Simulation summary

Crystal; Symmetry; System; Functional; Remark; Principal ¹³⁹La hyperfine value (smallest in size) [MHz]; Principal ¹³⁹La hyperfine value (middle in size) [MHz]; Principal ¹³⁹La hyperfine value (largest in size) [MHz]
A-La₂O₃; -; Cu-for-La substitution, charge -1, spin 1/2, about Cs symmetry, nucleus: La with 7 O at 2.34 to 2.94 Å, 5.01 Å from the atom with the most spin; HSE06; "hardly checked against measurements for such a metal; the isotropic part lacks core polarization"; 4.80; 4.86; 11.5
α-Al₂O₃; R3̄c; complex formed by an O interstitial and a La-for-Al substitution, charge -1, spin 1/2, about C1 symmetry, nucleus: La with 10 O at 2.16 to 2.97 Å, part of the defect, 2.44 Å from the atom with the most spin; HSE06; "this charge is never the stable one; the isotropic part lacks core polarization"; 5.73; -6.48; -6.91